Q: What does DFT (LDA) give for the (110) face of B2 PtAl (Pm3̄m) (17.3 Å film)?
A: The workfunction is 4.80 eV.

Task: estimate the DFT-PBE result for the (100) surface of KNiFeAs2 (I-4m2) (5.7 Å film) (remark: doubtful).
Answer: workfunction 3.76 eV

Q: What does DFT (LDA) give for In_Sn in a sheet of SnSb₂Te₄ (1 in 4)?
A: The workfunction is 4.88 eV.

Q: What does PBE+D3(BJ) give for a (0001) film of K (about 8 Å thick)?
A: The workfunction is 2.38 eV.

Task: estimate the DFT-PBEsol result for the (010) face of TaWSi₄ (Cmmm) (15.9 Å film).
Answer: workfunction 4.28 eV

Task: estimate the optB88-vdW result for the (100) surface of TaWN2 (Imm2) (8.7 Å film).
Answer: workfunction 4.78 eV

Task: estimate the DFT-r2SCAN result for neutral V_Te in a sheet of Hf₃S₂Se₂Te₂ (27-atom cell) (remark: doubtful).
Answer: workfunction 4.64 eV

Task: estimate the DFT-PBEsol result for the (112̄0) face of Ta₂C (tantalum hemicarbide) (R3̄m) (7.7 Å film).
Answer: workfunction 3.96 eV